{"compound": "α-AlF3(01-12) carrying one AlF3 adspecies", "system": "reaction Al* + pyridine(g) → Al(py)* (py = pyridine) at the added Al atom (originally bonded to 5 F), 1.92 nm² cell", "method": "rev-vdW-DF2//r²SCAN+rVV10", "remark": "not checked against measurements; a state may be metastable", "energy change on ligand uptake [eV]": -1.21}
{"compound": "amorphous HfO2 with 6.7 F per nm²", "system": "reaction Hf* + PMe3(g) → Hf(PMe3)* at a top Hf atom (originally bonded to 5 F and 1 O), 1.19 nm² cell", "method": "ωB97M-V//r²SCAN+rVV10", "remark": "not checked against measurements; a state may be metastable; one patch of a glass that a learned potential made; the surface is metastable, as it has a lower form", "energy change on ligand uptake [eV]": -1.37}